an O vacancy with added N near the interface of amorphous SiO2 on amorphous InGaZnO4 (model 2) (1.2 Å into the amorphous InGaZnO4 from interface 1) was studied in HSE06 (remark: one site in one model; a metastable level; an unsure charge correction; this method missed its lab check), where its trap energy ET − EV for the +3/+2 transition, with respect to the a-InGaZnO4 valence band equals 1.16 eV.